Calculated properties

crystal & symmetry & method & remark & maximum zone-center phonon frequency (no LO-TO splitting) [cm^-1] \\
\hline
tetragonal Hf4FeZn & P4/mmm & MACE-MPA-0 (machine-learned potential) & without LO-TO splitting & 170 \\
tetragonal LiAgSO4 & I-4 & GGA-PBEsol & without LO-TO splitting & 1042 \\